transition-state theory on r²SCAN+rVV10 (no better than guessing on published processes) predicts that the initial uptake of bis(ethylcyclopentadienyl)ruthenium after the inhibitor butylphosphonic acid (100 Pa; a full layer wherever it stays) on pair of bare Ru(0001) and, as its reference, amorphous Al2O3 with 7.2 OH/nm² (under 10 Pa of precursor) (remark: this method missed its lab check on sticking probabilities; first steps on ideal surfaces, not a film's selectivity; one patch of a glass that a learned potential made; the slab has a lower form; this approach missed its lab check on selectivity; uptake on Ru(0001) may be too low) has a log10 of the uptake rate ratio of Ru(0001) to Al2O3 at 150 °C of -43.3.
r²SCAN predicts that wurtzite Ga0.75Sc0.25N with In on 16.7% of the cation sites (stress-free, one quasi-random Ga28Sc12In8N48 cell, single domain) (remark: the same calculation in r2SCAN+rVV10 missed its lab check) has a d33 of 9.2 pm/V, a d31 of -3.8 pm/V, a d15 of -3.8 pm/V and an effective piezoelectric coefficient d33,f of a clamped film along c of 5.69 pm/V.
r²SCAN gives an O atom (bonded to 3 In at 2.05 to 2.11 Å) in amorphous In2O3 (defect-free, quenched sample 3) (remark: such values missed their lab check; a learned potential made the glass) a ¹⁷O quadrupole coupling constant (C_Q) of 5.04 MHz and a quadrupolar asymmetry parameter ηQ of 0.62.
B2GP-PLYP-D3(BJ)//ωB97X-D3(BJ) predicts that the gas-phase ion-pair formation e⁻ + GaH3(py) → GaH2(py)⁺ + H⁻ + e⁻ (py: pyridine) (remark: not checked against measurements) has a thermodynamic energy threshold E_thr at 0 K of 7.93 eV.